First-principles data

formula, symmetry, case, method, remark, result
Tm11S14, C2/m, -, DFT-r2SCAN, -, "RMS Fermi velocity vF,rms 4.84 10⁵ m/s; intermediate plasma frequency ωp normalized to the smallest ωp 3.4"
Cd5Te4S, R3m, (11-20) surface, DFT-r2SCAN, -, ionisation energy 5.6 eV
indium tellurate (In2TeO6), P321, (01-11) surface, DFT-r2SCAN, may be polar, surface energy 1.3 J m⁻²
Cd2SiS4, I-4, temperature: 300, "Boltzmann equation in PET-MAD, on a structure that the potential relaxed and DFT didn't", -, "MLIP-BTE ⟨κ_lat⟩ at 300 K 4.39 W/mK; lattice thermal conductivity along the most conductive direction at 300 K from the Boltzmann transport equation with a machine-learned potential 4.80 W/mK; lattice thermal conductivity along the least conductive direction at 300 K (BTE, machine-learned potential) 3.56 W/mK; highest-to-lowest directional ratio of lattice thermal conductivity κl at 300 K obtained by solving the BTE with a machine learning potential (MLP) 1.35; Tr(κL)/3 of the isotope-pure crystal at 300 K from the phonon Boltzmann equation with an ML interatomic potential 4.47 W/mK; phonon ⟨Γ/ω⟩ at 300 K (MLIP, BTE) 1.98 %"